Simulation summary

At the hybrid DFT (HSE06) level, SrCuIO6 (R3) shows a Heyd–Scuseria–Ernzerhof (HSE06) energy gap E_g of 2.19 eV.

At the DFT (r2SCAN) level, Ba3In2UO9 (P-3m1) shows an atomic volume of 15.5 Å³ per atom.